r2SCAN predicts that the In-vacancy pair (In(Zn)–Vac(Se)) in zincblende ZnSe (charge state +1) has a Bader charge of Zn (mean over 2 atoms 3.1 Å from the defect's centre) of 0.74 e, a Bader charge of Zn (one atom 3.2 Å from the defect's centre) of 0.75 e, a Bader charge of Se (mean over 3 atoms 3.3 Å from the defect's centre) of -0.82 e, a Bader charge of Se (mean over 6 atoms 4.1 Å from the defect's centre) of -0.79 e and a Bader charge of Se (mean over 3 atoms 4.6 Å from the defect's centre) of -0.79 e.
r2SCAN predicts that InAs (F-43m) (under a constant hydrostatic pressure of 8 GPa, in tension along [111], other stresses relaxed, stress and strain counted from the hydrostatic state) has a volume change (at 15% tensile strain) of 6.5 %, a volume change (at 17.5% tensile strain) of 7.8 %, a volume change (at 20% tensile strain) of 9.1 %, a volume change (at 22.5% tensile strain) of 10.0 %, a volume change (at 25% tensile strain) of 10.1 % and a volume change (at 27.5% tensile strain) of 10.5 %.
PBE0-D3(BJ)/SMD//B3LYP-D4 predicts that the HF₂⁻ + NH₄⁺ cleavage of SiF₃-H at its Si-H bond in water (3 additional explicit water molecules, 1 M preassociated etchant, associative pathway) (remark: this method missed its lab check) has a Gibbs energy of the reactant complex relative to the separated reactants (25 °C) of 32.7 kJ/mol, a Gibbs energy of the first intermediate relative to the separated reactants (adduct, 25 °C) of 10.3 kJ/mol, a Gibbs energy of the second transition state relative to the separated reactants (Si-F forms, 25 °C) of 23.2 kJ/mol, a Gibbs energy of the second intermediate relative to the separated reactants (adduct, 25 °C) of 2.8 kJ/mol, a Gibbs energy of the third intermediate relative to the separated reactants (adduct, 25 °C) of -18.8 kJ/mol and a Gibbs energy of the fourth transition state relative to the separated reactants (Si-F forms and H transfer, 25 °C) of 10.3 kJ/mol.
RPBE ΔSCF on r2SCAN+rVV10 geometries gives a C atom (bonded to 3 H and Si; one of 3 alike) of intact adsorbed SiMe3(NMe2) on bare Pt(111) slab (adsorbate coverage of 0.94 per nm²) (remark: its lab check passed, but had no case like this) a core-level C 1s binding energy (from the Fermi level, calibrated to one measured line) of 283.68 eV.
PBEsol on HSE06 geometries gives Li on Ga's site next to Li on Ga's site in β-Ga2O3 (C2/m) (charge -1, spin 1/2, on the Ga site with 4 O at a mean 1.84 Å and the Ga site with 4 O at a mean 1.84 Å, about C2 symmetry, nucleus: Li with 4 O at 1.87 to 2.10 Å, part of the defect, 1.91 Å from the atom with the most spin, mean of 2 alike) an isotropic ⁷Li hyperfine coupling a of -2.00 MHz, an axial ⁷Li hyperfine coupling b (A∥ = a + 2b) of 1.82 MHz and a net spin on the atom (in its Voronoi cell) of -0.001 electrons.
r2SCAN gives a Ga vacancy in the interface region of an Al₂O₃ overlayer on Ga-terminated GaAs(001) (depth 0.1 Å into GaAs from interface 1 (top cation-terminated GaAs(001)/Al₂O₃ interface), bonded to 2 As and 3 O) (remark: one site in one model; includes a wider rearrangement of the stack; not converged with the cell's size; the same calculation in HSE06 missed its lab check) an effective correlation energy U (charge -1) of 0.83 eV and an effective correlation energy U (charge -2) of -0.21 eV.
LAK on r2SCAN geometries gives InSb:Cd (F-43m, N_Cd = 2.3×10²⁰ cm⁻³, 1.56% of In sites) (without spin-orbit coupling, r2SCAN+rVV10 cell size and shape kept as before doping, periodically spaced neutral dopants) (remark: not checked against measurements) a shift of the valence band edge on doping (aligned at the host's cores) of 0.040 eV, a spectral weight kept by the valence band edge of 98 %, a share of the valence band edge on Cd of 0.9 %, a shift of the conduction band edge on doping (aligned at the host's cores) of 0.030 eV, a spectral weight kept by the conduction band edge of 99 % and a share of the conduction band edge on Cd of 0.4 %.
r2SCAN on r2SCAN+rVV10 geometries gives the reaction Si-Si + HBr → Si-Br + H-Si of one molecule with one Si-Si bond in hydrogenated amorphous silicon carbide (SiC:H) with 42% H (modelled as Si40C44H60) (at one 2.39 Å bond picked as typical, with the attacked Si bonded to 1 H, 2 C and 1 Si, and the leaving Si to 2 C and 2 Si at angles of 95°, 115° and 130° to the bond) (remark: the same calculation in r2SCAN+rVV10 missed its lab check on reaction energies; the glass is a bond-switching model) a reaction energy (from the free gas and the empty glass, negative if favourable) of 1.49 eV.
harmonic transition-state theory on optB88-vdW//rev-vdW-DF2 gives the loss of one H atom from adsorbed CH₃CH₂I to the Ir(111) surface, leaving CH₃CHI* and H*, at an iodine precoverage of 4.8 atoms per nm² (1.03 nm² surface supercell) (remark: the same calculation in rev-vdW-DF2 missed its lab check on clean surfaces' barriers) a log10 of the forward rate constant in s⁻¹ (200 °C) of 1.8, a log10 of the forward rate constant in s⁻¹ (300 °C) of 3.6, a log10 of the forward rate constant in s⁻¹ (400 °C) of 4.8 and a log10 of the reaction probability per collision from the gas (300 °C, if the layer doesn't block it) of -7.6.
ωB97M-V/SMD//B3LYP-D4 predicts that the aqueous cleavage of the Si-N bond of Si(OH)3-NHSi(CH3)3 (a cluster model of SiCN) by water (helped by H3PO4) (3 further explicit waters, etchant at 1 mol/L, associative path) (remark: this method missed its lab check; in ωB97M-V/SMD it lies below a neighboring minimum, so is no barrier from that side) has a Gibbs energy of the second transition state relative to the separated reactants (H transfer, 25 °C) of 16.3 kJ/mol.
r2SCAN gives an O atom (bonded to 3 Ga; 3.63 Å from the defect) at interstitial H (charge -1; as a hydroxyl; nearest metals Ga at 2.4 Å, Zn at 2.5 Å, Zn at 2.7 Å, Ga at 3.2 Å and Ga at 3.2 Å) in amorphous Ga-Zn oxide (Ga:Zn = 2:1) (remark: such values missed their lab check; a learned potential made the glass; metals trap two of the electrons) a quadrupole coupling C_Q of ¹⁷O of 6.00 MHz and a field-gradient asymmetry η of 0.09.
r2SCAN ΔSCF on r2SCAN+rVV10 geometries predicts that a surface Cu atom (bonded to 9 Cu, and to N of the adsorbate; 0.2 Å above the adsorbate-free surface's top heavy atom) beside intact adsorbed As(NMe2)3 on bare Cu(111) slab (adsorbate coverage of 1.14 per nm²) (remark: its lab check passed, but had no case like this) has a core-level Cu 2p3/2 binding energy (from the Fermi level, calibrated to one measured line) of 932.50 eV, a core-level Cu 2p3/2 binding-energy shift (relative to the substrate's own line) of -0.31 eV, an initial-state part of the Cu 2p3/2 shift (relative to the substrate's own line) of -0.29 eV and a final-state (screening) part of the Cu 2p3/2 shift (relative to the substrate's own line) of -0.02 eV.